Simulation summary

## isolated Hf adatom on Cl-terminated Si(100)-(2×1) (one Cl per dimer atom)
HSE06//r2SCAN+rVV10 results
remark: the same calculation in r2SCAN+rVV10 missed its lab check on barriers; the adatom is metastable, as it's lower once it enters or rearranges the surface; it may sink or react before it hops; it lies within the top layers, so is no ordinary adatom; probably depends on the cell's size; assumes that the spin changes freely along the path
adatom migration barrier for hopping in the most favourable direction: 0.120 eV

## individual tantalum atom adsorbed on the (111) surface of platinum under an equibiaxial compressive strain of 1.5%
r2SCAN+rVV10 results
remark: not checked against measurements; the program warned about an electronic state
adatom migration barrier for hopping in the most favourable direction: 0.153 eV

## individual titanium atom adsorbed on the (111) surface of rhodium under an equibiaxial compressive strain of 3%
r2SCAN+rVV10 results
remark: not checked against measurements; the slab's magnetism may be an artefact
adatom migration barrier for hopping in the most favourable direction: 0.270 eV

## individual Pt atom on the (10-10) surface of Ru
r2SCAN+rVV10 results
remark: this method missed its lab check on barriers; the slab's magnetism may be an artefact
adatom migration barrier for hopping in the most favourable direction: 0.451 eV
hopping barrier in the direction with the second-lowest diffusion barrier: 1.264 eV
exchange diffusion barrier with a surface atom: 1.910 eV

## Ru/Ir(111) (single Ru adatom, 0.25 ML O)
PBEsol results
remark: not checked against measurements; the adatom is metastable, as it's lower once it enters or rearranges the surface; it may sink or react before it hops; the added element's arrangement is assumed
adatom migration barrier for hopping in the most favourable direction: 1.062 eV

## Sn_1 on monolayer MoSe2
r2SCAN+rVV10 results
remark: this method missed its lab check on barriers
adatom migration barrier for hopping in the most favourable direction: 0.193 eV

## single Ti adatom on 1.5%-biaxially-tensile-strained graphene
r2SCAN+rVV10 results
remark: this method missed its lab check on barriers
adatom migration barrier for hopping in the most favourable direction: 0.381 eV

## a single Ge adatom on monolayer 1T-ZrS2
rev-vdW-DF2 results
remark: the same calculation in r2SCAN+rVV10 missed its lab check on barriers
adatom migration barrier for hopping in the most favourable direction: 0.503 eV

## single F adatom on bare rutile TiO2(110)
PBEsol results
remark: the same calculation in r2SCAN+rVV10 missed its lab check on barriers; depends on the slab's thickness
adatom migration barrier for hopping in the most favourable direction: 1.275 eV
hopping barrier in the direction with the second-lowest diffusion barrier: 2.858 eV

## a single Rh adatom on TiN(111), with a full layer of O in the places of the next N, and H on one O in three
RPBE results
remark: the same calculation in r2SCAN+rVV10 missed its lab check on barriers; the search for paths was incomplete; a lower site may have been missed; the adatom is metastable, as it's lower once it enters or rearranges the surface; it may sink or react before it hops; a saddle lies slightly off the traced path; it has partly or wholly broken a bond of the surface; an idealized termination
adatom migration barrier for hopping in the most favourable direction: 0.955 eV

## a single Sb adatom on bare tetragonal W2N(001), of the β-Mo2N type
rev-vdW-DF2 results
remark: the same calculation in r2SCAN+rVV10 missed its lab check on barriers; the surface is metastable, as it has a lower form
adatom migration barrier for hopping in the most favourable direction: 1.732 eV

## Zr monomer on bare AlN(10-10)
HSE06//r2SCAN+rVV10 results
remark: the same calculation in r2SCAN+rVV10 missed its lab check on barriers; assumes that the spin changes freely along the path
adatom migration barrier for hopping in the most favourable direction: 0.891 eV
hopping barrier in the direction with the second-lowest diffusion barrier: 2.819 eV

## a single Ge adatom on Ta(110)
RPBE results
remark: the same calculation in r2SCAN+rVV10 missed its lab check on barriers
adatom migration barrier for hopping in the most favourable direction: 0.566 eV

## isolated Ga adatom on clean β-Si3N4(0001)
HSE06//r2SCAN+rVV10 results
remark: the same calculation in r2SCAN+rVV10 missed its lab check on barriers; the adatom is metastable, as it's lower once it enters or rearranges the surface; the surface is metastable, as it has a lower form
adatom migration barrier for hopping in the most favourable direction: 0.814 eV

## individual Ga atom on the (100) surface of Au
PBEsol results
remark: the same calculation in r2SCAN+rVV10 missed its lab check on barriers
adatom migration barrier for hopping in the most favourable direction: 0.637 eV

## individual Zr atom on the (0001) surface of Ti
r2SCAN+rVV10 results
remark: this method missed its lab check on barriers
adatom migration barrier for hopping in the most favourable direction: 0.138 eV